First-principles data

tetragonal Pd2Ag3 in P4/mmm / DFT-r2SCAN / ΔHf -0.04 eV/atom
Rb3KTl2H6 in P-3m1 / DFT-HSE06 / computed band gap 2.35 eV
hexagonal Hf2ZnAl3 in P63/mmc / DFT-r2SCAN / volume-normalized absorption cross section of a small nanosphere in water (400–700 nm) 11 μm²/μm³ / volume-normalized absorption cross section of a small nanosphere in water (700–1350 nm) 4.1 μm²/μm³
cubic Rb2NaLuI6 in Fm-3m / r²SCAN+rVV10 / ΔHf -1.57 eV/atom
tetragonal La2Ni3AgGa4 in P-4m2 / DFT-r2SCAN / volume-normalized absorption cross section of a small nanosphere in water (400–700 nm) 22 μm²/μm³ / volume-normalized absorption cross section of a small nanosphere in water (700–1350 nm) 5.8 μm²/μm³
tetragonal La4HfAs5 in I4 / r²SCAN+rVV10 / 5d-projected local density of states at the Fermi level per eV per lanthanum atom 0.33 / 4f-projected local density of states at the Fermi level per eV per lanthanum atom 0.047 / 5d-projected local density of states at the Fermi level per eV per hafnium atom 0.34 / 4s-projected local density of states at the Fermi level per eV per arsenic atom 0.002 / 4p-projected local density of states at the Fermi level per eV per arsenic atom 0.072
rhombohedral Gd3BiRu4O14 in R-3m / DFT-r2SCAN / number of electrons in occupied 5d states per Gd atom 1.1 / occupied Gd 5d band center relative to the valence band maximum -4.81 eV / number of electrons in occupied 4f states per Gd atom 7.1 / occupied Gd 4f band center relative to the valence band maximum -4.14 eV / number of electrons in occupied 6s states per Bi atom 1.8 / occupied Bi 6s band center relative to the valence band maximum -9.23 eV
orthorhombic Sb4O4(SO4)(OH)2 in Pca21 / DFT-r2SCAN / closest O–H contact distance 0.97 Å / closest O–S contact distance 1.47 Å / closest Sb–O contact distance 1.96 Å
orthorhombic Ni7Pt3 in Pmm2 / DFT-r2SCAN / volume scaling exponent of the magnetic moment 0.80 / K 223 GPa
monoclinic RuTa2(P2O7)3 in P21/c / DFT-r2SCAN / closest P–O contact distance 1.47 Å / closest Ta–O contact distance 1.95 Å / closest Ru–O contact distance 2.09 Å
rhombohedral Cs3Er3US8 in R-3m / r²SCAN+rVV10 / average net Bader charge per Cs atom 0.81 e / average net Bader charge per Er atom 1.98 e / average net Bader charge per U atom 2.13 e / average net Bader charge per S atom -1.31 e
tetragonal Ca2CoIr3Ge4 in P-4m2 / DFT-r2SCAN / total magnetic moment per atom 0.00 μB per atom
orthorhombic RbV(HPO3)2 in Cmc21 / r²SCAN+U / total magnetic moment per atom 0.17 μB per atom
tetragonal CaRhIrAs2 in I-4m2 / DFT-r2SCAN / density of states at the Fermi level 0.38 per eV per atom
orthorhombic TiAlB4 in Immm / DFT-r2SCAN / density of states at the Fermi level 0.20 per eV per atom
tetragonal SrLaMg2 in P4/mmm / DFT-r2SCAN / number of electrons in occupied 5d states per La atom 2.9 / EF-referenced center of mass of the occupied La 5d partial DOS -1.07 eV / number of electrons in occupied 4f states per La atom 0.1 / EF-referenced center of mass of the occupied La 4f partial DOS -0.62 eV